First-principles data

amorphous InGaZnO₄ quenched at 3 K/ps, O atom (bonded to 2 In and 1 Ga at 1.85 to 2.14 Å), defect-free, melt-quenched sample 5 by r2SCAN meta-GGA (remark: such values missed their lab check; a learned potential made the glass; the sign means little, as η is near 1) -> NQCC C_Q for ¹⁷O 5.31 MHz, asymmetry parameter η of the electric field gradient tensor 0.93